With r2SCAN with the gap of G0W0 from r2SCAN, with independent particles, we obtain for tetragonal GaAlTeO$_6$ (space group P4$_2$nm) (gap: G0W0) a max. principal optical refractive index extrapolated to zero photon energy of 1.89 and an E$_0$ (Wemple-DiDomenico model) of 12.2 eV.